Simulation summary

1. amorphous InGaZnO4, Ga atom (neighbours O at 1.87, 1.88, 2.02, 2.03 and 2.09 Å; nearest metal In at 3.03 Å; 2.71 Å from the defect) at interstitial H (charge +1; as a hydroxyl; nearest metals In at 2.5 Å, In at 2.7 Å, In at 2.7 Å, Ga at 2.7 Å and Ga at 2.8 Å): r2SCAN (remark: not checked against measurements; a learned potential made the glass; without the cell's charged background, about 0.2 eV higher per unit of positive charge; with the core hole its sign may differ) Ga 1s BE shift (initial state only) vs. mean Ga BE of the defect-free film 0.49 eV, Ga 1s binding energy shift in the initial-state approximation, relative to the same atom without the defect 0.39 eV